According to rev-vdW-DF2, the elementary step Mo(HI)(NH)I* → Mo(NH)I* + HI* on the Mo/N termination of β-Mo2N(001) has a Mo-I bond length in the transition state (breaking bond) of 3.39 angstrom, a magnitude of the imaginary frequency at the transition state in the rigid-slab approximation of 28 cm-1, a net Bader charge on the adsorbate in the activated complex of -0.66 e and a zero-point energy correction to the forward activation energy of -0.02 eV.